First-principles data

MnAu5 [P-62m], [0001], [1-100] shear strain component = +2.25% by MS-PBEl → net spin moment 0.7 μB per atom
ReFeB2 [Amm2] by r2SCAN+rVV10 → net spin moment 0.6 μB per atom
PdMn3B2 [Fmm2] by DFT (r2SCAN) → net spin moment 1.6 μB per atom
Pd3CoAg2 [P4/mmm] by rVV10 → net spin moment 0.4 μB per atom
L10 MnPd [P4/mmm], ε_[110] = -2.25%, uniaxial by DFT (PBEsol) → net spin moment 0.0 μB per atom
MgTi2Sn [P4/mmm], in the MgSc2Sn lattice by DFT (PBEsol) (remark: doubtful) → net spin moment 0.0 μB per atom
RuCo2Ag [P3m1], P = 9 GPa by optB86b-vdW → net spin moment 0.7 μB per atom
CoAu3 [R-3m] by AM05+SOC → net spin moment 0.5 μB per atom
FeNi2ZnN [P4/mmm] by hybrid DFT (HSE06) (remark: doubtful: the cells may be in different spin or electronic states, so their differences needn't come from the stated change) → net spin moment 0.5 μB per atom
V4Se5S3 [Cm] by vdW-DF2 → net spin moment 0.3 μB per atom
Fe6ZnGe [P4/mmm], +1.6% biaxial strain in the (001) plane by PBEsol+SOC → net spin moment 1.7 μB per atom
ZnRhF6 [R-3] by OFR2 → net spin moment 0.1 μB per atom
MoGaO3 [P21/m] by DFT (PBEsol) (remark: not the ground state) → net spin moment 0.6 μB per atom
Eu6STe5 [C2/m] by DFT (PBEsol) → net spin moment 3.5 μB per atom
FeIr5 [Cmmm], +2.4% axial strain along [100] at fixed cross-section by v2-sregTM → net spin moment 0.0 μB per atom
VMoSe3Te [P3m1] by PBEsol+SOC → net spin moment 0.1 μB per atom
MnTe [Cmc21], ε_[100] = +2.4%, uniaxial by PBE0-1/3 → net spin moment 0.0 μB per atom
Ni2AgAu [P2/m] by DFT (r2SCAN) → net spin moment 0.4 μB per atom
LiFeBr4 [Cmmm] by PBE0 → net spin moment 0.0 μB per atom
HfVSi2O7 [C2] by DFT (PBEsol) → net spin moment 0.3 μB per atom
NiSbO2 [C2221], +3% axial strain along [100] at fixed cross-section by DFT (PBEsol) → net spin moment 0.3 μB per atom
YScCu [I4mm], in the YScAg lattice by LAK → net spin moment 0.0 μB per atom
TaIrCoNi [I-4m2], in the TaIrPtNi lattice by DFT-LDA → net spin moment 0.2 μB per atom
antiperovskite Gd3AlC by DFT (PBEsol) → net spin moment 4.2 μB per atom
Eu4O4SeS [C2/m] by MVS → net spin moment 2.4 μB per atom
HfVI6 [C2/m], -0.75% biaxial strain in the (0001) plane by HSE06+D3(BJ) → net spin moment 0.0 μB per atom
AlB2-type CrB2, (11-20) biaxial strain, ε_∥ = +2.25%, ε_⊥ = 0 by DFT (r2SCAN) → net spin moment 0.7 μB per atom
antiperovskite Ce3InN by hybrid DFT (HSE06) → net spin moment 0.6 μB per atom
CrAlCl6 [R-3] by hybrid DFT (HSE06) → net spin moment 0.4 μB per atom
CaMgFe4O6 [C2/m] by DFT (PBEsol) → net spin moment 1.3 μB per atom
D019 MoCo3 [P63/mmc] by r2SCAN+rVV10 → net spin moment 0.5 μB per atom
K2MnCl4Br2 [I4/mmm], +1.2% (001) biaxial strain by DFT (PBEsol) → net spin moment 0.3 μB per atom